First-principles data

Calculations on a Zn atom (bonded to 4 O at 1.91 to 2.09 Å) in amorphous indium-zinc oxide (5:1 In:Zn) (pristine, quenched model 3) with HSE06 on r2SCAN geometries (remark: such values missed their lab check; a learned potential made the glass) yield a nuclear quadrupole coupling constant C_Q of ⁶⁷Zn of -26.8 MHz.

Calculations on the gas-phase silylation ScCp2Cl + Si2H6 → Sc(SiH3)Cp2 + SiH3Cl with transition-state theory with Eckart tunneling on ωB97M-V//ωB97X-D3(BJ) (remark: not checked against measurements) yield a log10 of the fraction of collisions leading to reaction at 100 °C (high-pressure limit) of -21.4, a log10 of the fraction of collisions leading to reaction at 200 °C (high-pressure limit) of -18.3, a log10 of the fraction of collisions leading to reaction at 300 °C (high-pressure limit) of -16.3 and a log10 of the fraction of collisions leading to reaction at 400 °C (high-pressure limit) of -14.9.

With DD-r2SCAN + one-dimensional multiphonon theory with HSE06 coupling, we obtain for F_{O} in alpha-quartz GeO2 (total spin moment of 1 μB in the 0 charge state and 0 μB in the -1 charge state, with a metastable structure in the 0 charge state) (remark: one charge is never the lowest (negative U); it has rearranged away from the named sites; one vibration describes it poorly; near or past the s-wave limit, so it only shows fast capture; such values missed their lab check badly, and real capture can be far faster) an electron capture cross section by direct multiphonon emission at 300 K for the defect in charge state 0 of 5.3e-13 cm².

With DFT (r2SCAN), we obtain for Mo_{i} in trigonal LiNbO3 (remark: the spin is unsure; a lower state may be missing; the guest may have taken a host atom's site) a μ_Mo in the PAW sphere at defect charge state q = +2 of 1.62 μ_B.

Calculations on Zr₁ on bare wurtzite ZnO(10-10) with r2SCAN+rVV10 (remark: a lower site may have been missed) yield a nearest-neighbor O distance at the saddle point of the minimum-barrier hop of 1.87 angstrom, a height above the topmost atom of the clean surface at the saddle point of the lowest-barrier hop of 1.79 angstrom, a q_Bader at the saddle point of the easiest hop of 1.09 e and an absolute Hirshfeld spin moment of the adatom at the saddle point of the easiest hop of 1.66 μ_B.

With DFT (r2SCAN), we obtain for Be_Ga at the Sb core of the 90° Shockley partial dislocation in GaSb (F-43m) (Burgers vector 1/6⟨112⟩, line along ⟨110⟩, glide plane (111), core structure: glide set, with the double-period reconstruction, one defect per 17.3 Å of line) a nearest-neighbour distance of Be in the bulk, charge state -1 of 2.48 angstrom and a Löwdin charge of Be in the bulk, charge state -1 of 1.29 e.

Calculations on non-polar orthorhombic (Pbcn) Hf0.5Zr0.5O2 with Se on 6.25% of the anion sites (relaxed lattice parameters and positions (zero stress), one Hf16Zr16O60Se4 SQS, no configurational averaging) with HSE06 on r2SCAN+rVV10 geometries (remark: not checked against measurements) yield a highest occupied level relative to that of the polar Pca2_1 phase, aligned at the anions of -0.52 eV and a CBM position referenced to the CBM of the polar Pca21 phase, using anion alignment of 0.25 eV.

Calculations on Be diffusing by the vacancy mechanism in TiC (Fm-3m) (substituting for Ti, as a complex with a vacant Ti site) with DFT (r2SCAN) (remark: not checked against measurements; a lower path may be missing; may be too low, as another hop didn't converge; activation energies built on it missed their lab check) yield an Em (3D) of 4.85 eV and a highest transition-state energy among the impurity hops, referenced to the ground-state impurity–vacancy complex of 3.07 eV.

Calculations on the reaction C=C + HBr → C(Br)-CH of one molecule with one C=C bond in hydrogenated amorphous carbon (a-C:H, 36 at.% H, C96H54 cell) (at one 1.34 Å bond picked as typical, with the attacked C bonded to 1 H and 2 C, and the double bond's other C to 3 C at angles of 114° and 123° to the bond) with PBE0-D3(BJ) on r2SCAN+rVV10 geometries (remark: the same calculation in r2SCAN+rVV10 missed its lab check on reaction energies; the glass is a bond-switching model) yield an overall reaction energy from the free gas molecule and guest-free glass to the product (negative if downhill) of 1.18 eV.

Calculations on nitrogen vacancy (V_N) in the vicinity of the SiO2/GaN(1-100) interface (depth 1.8 Å in GaN from interface 2, 4 Ga nearest neighbours) with HISS (remark: one site in one model; the defect moves or rebonds away from this site; its rebonding leaves an atom further out short of a bond; not converged with the cell's size; a charge may be bound only by the small cell; the same calculation in HSE06 missed its lab check) yield a Hubbard U of the defect level, U_eff, with q = +2 as the middle charge state of -1.48 eV.

With r2SCAN molecular dynamics, we obtain for the recoil ejection of AlBr from the surface of Br/Al(111) at a coverage of 4.8 atoms/nm² (outward-normal kick to the whole AlBr group incl. shared ligands, 7 Al-Al and 1 Br-Al bonds to the surface, Al 3.38 Å below the highest atom, 0.83 nm² cell, 0 K, single trajectory at 3.276 eV recoil) a sum of the sphere-projected local magnetic moments on the AlBr at 249.22 fs of 0.00 μ_B, a sum of the sphere-projected local magnetic moments on the AlBr at 331.03 fs of 0.00 μ_B and a sum of the sphere-projected local magnetic moments on the AlBr at 416.74 fs of 0.00 μ_B.

With rev-vdW-DF2, we obtain for CO-precovered Ir(111) (3.9 CO per nm²) with adsorbed OH (simulation cell of 1.03 nm² in the surface plane) (remark: this method missed its lab check on clean surfaces) a reaction energy of formation from gaseous H2O and gaseous H2 of 0.27 eV and a change in adsorbate binding energy from the clean surface (positive = weakened, negative = strengthened) of 0.07 eV.

With PBEsol with a finer k-mesh on r2SCAN+rVV10 geometries, we obtain for the Cr(111)/w-AlN(0001)/Cr(111) capacitor in short circuit (8 cation layers, mismatch taken up by straining the bcc Cr, abrupt interfaces, no domain walls) (remark: the same calculation in r2SCAN+rVV10 missed its lab check; an electrode reconstructed; includes any change in the interface's bonding) an electron barrier change ΔΦn upon polarization switching (away from the electrode minus toward it) of -0.40 eV.

Calculations on an N atom (bonded to 2 C and Si) of intact adsorbed SiH2(NEt2)2 on amorphous Al2O3 with 7.2 OH per nm² (coverage 0.45 per nm²) with r2SCAN on r2SCAN+rVV10 geometries (remark: one small patch, and a learned potential made the glass; the surface is metastable, as it has a lower form) yield a ground-state q_Bader(N) of -1.57 e, a Q_Bader of N (final state, incl. core-hole charge) of -1.34 e and a Bader electrons gained by the adsorbate upon core-hole creation (overestimates the charge transfer) of 0.09.

With HSE06 on r2SCAN geometries, we obtain for an O atom (bonded to 3 In and 1 Zn; to 4 In and 1 Zn without the defect; 2.68 Å from the defect) at interstitial H (charge -1; as H on metal; nearest metals In at 1.8 Å, In at 2.0 Å, Zn at 2.5 Å, Zn at 2.7 Å and In at 2.9 Å) in amorphous In-Ga-Zn oxide (In:Ga:Zn = 5:1:3) (remark: such values missed their lab check; a learned potential made the glass; usually not the lowest form at this charge) a nuclear quadrupole coupling constant C_Q of ¹⁷O of 3.61 MHz.

With ωB97M-V//ωB97X-D3(BJ), we obtain for the abstraction PtCl2(CO)2(g) + GeH3(g) → PtCl(CO)2(g) + GeH3Cl(g) (remark: this method missed its lab check on transition metals' reaction enthalpies; strong spin-orbit coupling is left out) an enthalpy change from reactants to products at 298 K of -88.2 kJ/mol, a Gibbs free energy change for the reaction at 100 °C and 1 bar of -97.7 kJ/mol, a Gibbs free energy change for the reaction at 200 °C and 1 bar of -100.1 kJ/mol, a Gibbs free energy change for the reaction at 300 °C and 1 bar of -102.4 kJ/mol and a Gibbs free energy change for the reaction at 400 °C and 1 bar of -104.7 kJ/mol.

With ωB97X-D3(BJ), we obtain for the gas-phase oxidative addition Ir(MeCp) + SiHCl3 → IrH(SiCl3)(MeCp) (remark: an atom bridges the metal and another atom in the product) a ΔS_rxn at 298 K and 1 bar of -191.2 J/(mol K) and a ΔZPE of reaction of 7.1 kJ/mol.

With rev-vdW-DF2, we obtain for Nb on Mo's site beside F on S's site in free-standing monolayer 2H-MoS2 a stable charge state at midgap Fermi level of 0.00 e.

With LC-ωPBE-D3(BJ)/SMD//B3LYP-D4, we obtain for Ge–Ge oxidation in GeH2(OH)–GeH3 (Ge cluster model) by ClO⁻(aq) (stepwise oxidative pathway, 1 M etchant, 3 added explicit waters) (remark: this method missed its lab check; only the oxidant's O transfer was searched, and its Cl transfer may be much faster; ωB97M-V's barriers for Ge and SiGe are far above those from measured etch rates) a largest free energy barrier at 25 °C measured from the reactants or any preceding minimum of 123.3 kJ/mol and a log10 of the Eyring rate constant per bond (s⁻¹) at 25 °C and 1 M etchant of -8.8.

Calculations on vanadium at the Ti position in anatase (TiO2) (spin magnetic moments of 0 and 1 μB in charge states +1 and 0, respectively) with DD-r2SCAN + one-dimensional multiphonon theory with HSE06 coupling (remark: the carrier changes its orbital on the way; from an extrapolated curve; such values missed their lab check badly, and real capture can be far faster) yield an electron capture cross section by direct multiphonon emission at 300 K for the defect in charge state +1 of 2.9e-15 cm².

With PBEsol ΔSCF on r2SCAN geometries, we obtain for an O atom (bonded to 1 Al at 1.82 Å, 1 Hf at 2.05 Å and 1 W at 2.12 Å; bonded to the added Al; 1.3 Å outside the electrode's outer plane) at Al on W's site (in the electrode's outer plane) in a stack of sandwich of non-crystalline HfO2 between tungsten (110) slabs enriched in oxygen by 6.2 atoms per nm² (remark: atoms' shifts narrowly missed their lab check; one small model of the interface; the stack has a lower, rebuilt form; the shift's zero is unsure by a few tenths of an eV) an O 1s XPS peak shift toward higher binding energy relative to the mean line of defect-free a-HfO2 at 3–5.5 Å from the metal of -0.57 eV, an O 1s binding-energy shift excluding final-state screening, referenced to the average 3 to 5.5 Å from the metal in amorphous HfO2 without the defect of -0.11 eV and a core-hole screening contribution to the O 1s binding energy shift, referenced to the average over sites 3–5.5 Å from the metal in defect-free a-HfO2 of -0.46 eV.

With r2SCAN on r2SCAN+rVV10 geometries, we obtain for a surface Ti atom (bonded to 5 N, and to O of the adsorbate; 0.2 Å above the adsorbate-free surface's top heavy atom) beside the adsorbed product of the step MeOH → OMe* + H* (MeOH dissociates at a bond to H) on bare TiN(100) surface (surface coverage 0.86 nm⁻²) (remark: the program warned about the relaxation's electronic state; the product may have lower forms) a ground-state q_Bader(Ti) of 2.02 e and a Q_Bader of Ti (final state, incl. core-hole charge) of 1.66 e.

Calculations on the Sc_{Ga}-V_{N} associate in GaN (charge -1, spin 1, about Cs symmetry, nucleus: Sc with 3 N at 2.11 to 2.13 Å, part of the defect and with the most spin) with DD-PBE0 on HSE06 geometries (remark: transition-metal guests' couplings missed their lab check; the ground state is unsure; the orbital term is left out, and may be large) yield an isotropic ⁴⁵Sc hyperfine coupling constant A_iso of 2.43 MHz and an anisotropic hyperfine constant b of ⁴⁵Sc (A∥ = a + 2b) of -5.35 MHz.

With DFT (r2SCAN), we obtain for the B_{Ga}-Te_{As} associate in GaAs (C3v-symmetric defect, net charge +1) an average distance between the defect B and its 3 neighbouring As atoms in a supercell of 64 lattice sites sampled at a single k-point of 2.150 angstrom and a total spin magnetic moment of 0 μ_B.

Calculations on the reaction RhF6* → RhF5* + F* on Si-terminated MnP-type RhSi(011) (axes b < a < c) precovered with 20.2 Rh per nm² (1.58 nm² cell) with harmonic transition-state theory on r2SCAN+rVV10//rev-vdW-DF2 (remark: the same calculation in rev-vdW-DF2 missed its lab check on clean surfaces' barriers; an adsorbed state may be short-lived; may be too fast, as any rise to the separated fragments isn't counted) yield a log10(kf/s⁻¹) at 200 °C of 9.9, a log10(kf/s⁻¹) at 300 °C of 10.4 and a log10(kf/s⁻¹) at 400 °C of 10.7.

With DFT (r2SCAN), we obtain for the rearranged defect that started as N on the Al site in Al3Li (Pm-3m) (remark: a host atom left its site as it relaxed; another form has nearly the same energy) a relaxation volume in a 216-site supercell of -1.7 Å³, a d_min(defect–Al) of 1.92 angstrom, a displacement of the N defect atom from its original site of 2.10 angstrom and a Bader charge on the N point-defect atom of -2.62 e.

Calculations on C on Si's site next to Ti on Si's site in 4H-SiC (P63mc) (4H polytype, charge -1, spin 1/2, on the quasi-cubic site of Si and the quasi-cubic site of Si, about C1 symmetry, nucleus: Si with 4 C at 1.83 to 1.90 Å, 3.03 Å from the atom with the most spin) with DD-PBE0 on HSE06 geometries (remark: the isotropic part lacks core polarization) yield a Si-29 contact hyperfine constant of -43.3 MHz and an anisotropic ²⁹Si hyperfine constant b (A∥ = a + 2b) of -0.74 MHz.

With G0W0@ωB97X-D3(BJ)//ωB97X-D3(BJ), we obtain for gaseous GaMe3(OMe2) (name: (dimethyl ether)trimethylgallium) (remark: not checked against measurements) an ionization energy of occupied level 14, counted from the highest, degenerate levels grouped of 24.4 eV, an ionization energy of occupied level 15, counted from the highest, degenerate levels grouped of 24.4 eV and an ionization energy of occupied level 16, counted from the highest, degenerate levels grouped of 33.0 eV.

With DD-RSH-CAM, we obtain for Pd_{Mg} in ordered Mg0.5Zn0.5Se (P-4m2) (alloy with ordered site occupancies) a d_min(Pd–Se), q = +1 of 2.47 angstrom, a displacement of Pd from the lattice site in charge state +1 of 0.01 angstrom, a d_min(Pd–Se), q = 0 of 2.51 angstrom, a displacement of Pd from the lattice site in charge state 0 of 0.17 angstrom, a d_min(Pd–Se), q = -1 of 2.53 angstrom and a displacement of Pd from the lattice site in charge state -1 of 0.06 angstrom.

Calculations on the reaction Ru(dmbd)(CO)3* → Ru(dmbd)(CO)2* + CO* on Ru(0001) precovered with 3.8 CO per nm² (1.59 nm² cell, dmbd: 2,3-dimethylbutadiene) with optB88-vdW//rev-vdW-DF2 (remark: the same calculation in rev-vdW-DF2 missed its lab check on clean surfaces' barriers; the clean surface's value is doubtful) yield a transition-state destabilisation relative to the clean surface, both energies referenced to the gas (positive = less stable) of 0.01 eV.

With hybrid DFT (HSE06), we obtain for defect complex of an oxygen vacancy and an added sulfur atom near the a-HfO2/a-SiO2 heterointerface (in the amorphous HfO2, 0.3 Å away from interface 1) (remark: one site in one model) a net magnetic moment (spin only) in charge state +2 of 0.00 μ_B, a shortest bond length of the S atom, to O, charge state +2 of 1.605 angstrom and an IAO atomic charge of S for the defect in charge state +2 of 0.29 e.

With DFT (r2SCAN), we obtain for cation-deficient rocksalt Zn0.67Mg0.33O with 4.17% Ti and 4.17% compensating vacancies on the cation sublattice (relaxed lattice parameters and positions (zero stress), one Zn28Mg16Ti2O48 SQS, no configurational averaging) (remark: not checked against measurements) a lattice constant a of 4.246 angstrom.